We ran r²SCAN on the Zr<sub>2</sub>Si/Si(100) interface, with segregated Al and found that its interfacial energy γ is 0.60 J m⁻².

When the Ni<sub>2</sub>Si/ZnS(110) interface is calculated with r²SCAN, the interfacial energy γ is 1.26 J m⁻².

When the NbO/InAlP<sub>2</sub>(001) interface is calculated with r²SCAN, the interfacial energy γ is -0.16 J m⁻².

We ran r²SCAN on the LuSi/AlGaN<sub>2</sub>(10-10) interface and found that its interfacial energy γ is 1.01 J m⁻².

When the TiIr<sub>3</sub>/c-BN(001) interface is calculated with r²SCAN, the interfacial energy γ is 3.81 J m⁻².

We ran r²SCAN on the Hf<sub>2</sub>Au/ZnS(001) interface and found that its interfacial energy γ is -0.17 J m⁻².

When the YAg/AlN(0001) interface is calculated with r²SCAN, the interfacial energy γ is 1.17 J m⁻².

We ran r²SCAN on the V<sub>3</sub>Ge/Si(100) interface and found that its interfacial energy γ is 0.97 J m⁻².